| Formula | Theory | r(Ga-H), leaving ligand, reactant geometry [angstrom] | Total Wiberg-Mayer bond order to the dissociating ligand | Relaxed force constant (1/compliance constant) of the scissile bond [N/m] | q_Bader(leaving ligand) in the reactant [e] | Electronic dissociation energy to unrelaxed fragments [kJ mol⁻¹] |
|---|---|---|---|---|---|---|
| gas-phase reaction GaH2 → GaH + H | PBE0-D3(BJ) | 1.580 | 0.95 | 196 | -0.38 | 184 |
| gas-phase reaction GaH2(OEt) → GaH(OEt) + H | PBE0-D3(BJ) | 1.550 | 0.91 | 230 | -0.38 | 336 |